| formula | symmetry | theory | result |
|---|---|---|---|
| Y$_{3}$SrSi$_{4}$ | Cm, monoclinic | r²SCAN | mean interatomic distance between yttrium and its 7 nearest neighbouring atoms 3.064 Å; mean interatomic distance between strontium and its 7 nearest neighbouring atoms 3.115 Å |
| YLa$_{3}$O$_{6}$ | Cm, monoclinic | r²SCAN | mean interatomic distance between yttrium and its 7 nearest neighbouring atoms 2.445 Å; mean interatomic distance between lanthanum and its 7 nearest neighbouring atoms 2.516 Å |